Crystal & Space group & Functional & Result \\
\hline
La2Ge3Si & Imm2 & DFT-r2SCAN & shear modulus 18.8 GPa; Young's modulus 51.9 GPa; Poisson ratio 0.38; density 6.15 g/cm³; hydrostatic bulk modulus 70.9 GPa; universal anisotropy index 1.4 \\
GaIr & #12 & DFT-r2SCAN & states at the Fermi level per eV per atom of its element (Ir 5d) 1.02; states at the Fermi level per eV per atom of its element (Ga 4s) 0.051; states at the Fermi level per eV per atom of its element (Ga 4p) 0.21 \\
TlHgY & #164 & DFT-r2SCAN & states at the Fermi level per eV per atom of its element (Y 4d) 0.32; states at the Fermi level per eV per atom of its element (Hg 5d) 0.010; states at the Fermi level per eV per atom of its element (Tl 6s) 0.020; states at the Fermi level per eV per atom of its element (Tl 6p) 0.10 \\
Al2GaRh & #63 & DFT-r2SCAN & volume 15.1 Å³ per atom \\